Simulation summary

We ran r2SCAN on interstitial H near the interface of amorphous HfO2 on amorphous SiO2 (0.1 Å into the amorphous HfO2 from interface 1, bonded to 1 O at charge +1, bonded to 1 Si at charge -1, Fermi level at the VBM of amorphous HfO2, against H2 molecules) (remark: one site in one model; not checked against measurements) and found that its formation energy of the +1 charge state is -1.92 eV.